Computed values

According to HSE06 (VASP), O2 on O-covered Nb(110) (θO = 3/4 ML) has a dissociation barrier of O2 of 0.03 eV, an E_ads(O2, dissociative) of -7.14 eV and a φ of the starting surface before O2 is added of 5.45 eV.

According to the mean of r2SCAN and BEEF-vdW, O2 on O-covered Ru(0001) (θO = 1/4 ML) has a dissociation barrier of O2 of 0.00 eV, an E_ads(O2, dissociative) of -4.30 eV and a φ of the starting surface before O2 is added of 5.36 eV.

According to r2SCAN (VASP, free layers: 2, k points: 12, layers: 4, spin orbit: False), O2 on strained Pt(111) (ε = +2%) with 1/4 ML O* has a dissociation barrier of O2 of 0.43 eV, an E_ads(O2, dissociative) of -1.59 eV and a φ of the starting surface before O2 is added of 5.84 eV.

According to BEEF-vdW (VASP, free layers: 3, layers: 6), O2 on Ti(0001), bare has a dissociation barrier of O2 of 0.00 eV, an E_ads(O2, dissociative) of -11.53 eV and a φ of the starting surface before O2 is added of 4.52 eV.

At the BEEF-vdW (VASP, free layers: 2, k points: 12, layers: 4) level, O2 on a monolayer of Pd on Pt(111), bare shows a dissociation barrier of O2 of 0.16 eV, an E_ads(O2, dissociative) of -1.86 eV and a φ of the starting surface before O2 is added of 5.33 eV.

According to HSE06 (our DFT code), O2 on O/Rh(111) (3/8 ML O*, adjacent to the pair) has a dissociation barrier of O2 of 0.89 eV, an E_ads(O2, dissociative) of -2.13 eV and a φ of the starting surface before O2 is added of 6.27 eV.

At the r2SCAN (our DFT code, free layers: 2, k points: 12, layers: 4) level, O2 on Pd(111), with oxygen at 1/4 ML shows a dissociation barrier of O2 of 0.76 eV, an E_ads(O2, dissociative) of -1.17 eV and a φ of the starting surface before O2 is added of 5.79 eV.

At the BEEF-vdW (VASP, free layers: 2, k points: 12, layers: 4) level, O2 on W(110) capped with one atomic layer of Mo at 3/4 ML O coverage shows a dissociation barrier of O2 of 0.00 eV, an E_ads(O2, dissociative) of -6.19 eV and a φ of the starting surface before O2 is added of 6.32 eV.